First-principles data

Calculations on LiCr4Ni3O12 (Im-3) with DFT (r2SCAN) yield a magnetic moment of 0.7 μB/atom. With DFT-PBE, we obtain for Pd5NiTe6 (P-3m1) a density of states within about 0.4 eV of the Fermi level of 0.579 states/eV per atom. Calculations on ordered Hf0.25Ti0.75O2 (C222) (P = 16 GPa) with RPBE yield an electron effective mass of 0.64 m_e. With DFT-PBE, we obtain for LaAgTi2O6 (P4/mmm) a volume of 12 Å³/atom. Calculations on Zn2SeO (P3m1) with MACE-MPA-0 (machine-learned potential) yield a formation energy of -1.0 eV/atom. With DFT-PBEsol, we obtain for FeCoPtNi (Pmm2) (uniaxially strained by +1.6% along [010]) a longest distance from Fe to its first shell of neighbours of 2.598 Å and a mean transverse strain of -0.608 %. With SevenNet-0 (machine-learned potential), we obtain for Ga4Al2P3Sb3 (P-4m2) (uniaxially strained by +1.2% along [110]) a volume of 25 Å³/atom. With DFT (LDA), we obtain for In6AlAs7 (I-4m2) (lattice parameters set to In6AlP7 values) a hole mass (harmonic mean over directions) of 0.081 m_e.